* alpha-Sn [Fd-3m], Al at a substitutional site (Al$_{Sn}$), 6.25% Al: OFR2 mean density of states in a window of roughly ±0.4 eV centred on E$_{F}$ 0.203 states/eV per atom
* B19 MoRh(100), 8.8 Å film: DFT (r2SCAN) E$_{surf}$ 2.44 J m⁻²
* Al$_{5}$W [C2/c], Hf at the W position (Hf$_{W}$), 1 in 6: DFT (r2SCAN) mean density of states in a window of roughly ±0.4 eV centred on E$_{F}$ 0.223 states/eV per atom
* AgCo$_{3}$Cu$_{3}$ [I4mm]: optB88-vdW mean density of states in a window of roughly ±0.4 eV centred on E$_{F}$ 0.828 states/eV per atom, spin polarization around the Fermi energy -59.65 %, max. atomic spin moment m$_{s}$ 1.605 μ_B
* ordered Ba$_{0.5}$Sr$_{0.5}$ [P6$_{3}$/mmc]: BEEF-vdW mean density of states in a window of roughly ±0.4 eV centred on E$_{F}$ 1.593 states/eV per atom
* CsNbTe$_{4}$Tl$_{2}$(100) [I-42m], 16.4 Å film: DFT (PBEsol) VBM depth below vacuum 5.20 eV
* C$_{4}$HfNbTa$_{2}$(11-20) [R3m], 7.9 Å film: v2-sregTM mean density of states in a window of roughly ±0.2 eV centred on E$_{F}$ 0.350 states/eV per atom
* BaSe$_{3}$ [Pc], neutral Ba monovacancy (V$_{Ba}$), 32-atom cell, Se-rich: r2SCAN-L (remark: doubtful: it includes the strain energy of another functional's geometry) formation enthalpy 1.25 eV
* InN$_{3}$Sc$_{2}$(010) [Pmmn], 4.5 Å film: WC (remark: doubtful: it includes the strain energy of another functional's geometry) E$_{surf}$ 1.19 J m⁻²
* O$_{2}$Si [P6$_{3}$22], Na at the Si position (Na$_{Si}$), 1 in 12: DFT (PBEsol) (remark: doubtful: the cell's symmetry or starting geometry may have kept it from a lower structure) energy of substitution 11.59 eV
* Au$_{3}$Cu [Pm-3m], Ag at the Au position (Ag$_{Au}$), 1 in 24: DFT (r2SCAN) mean density of states in a window of roughly ±0.4 eV centred on E$_{F}$ 0.279 states/eV per atom
* CuIr$_{5}$MoW$_{5}$ [Pm], vanadium at the W position (site 5 of 5), 1 in 10: hybrid DFT (HSE06) energy of substitution -0.47 eV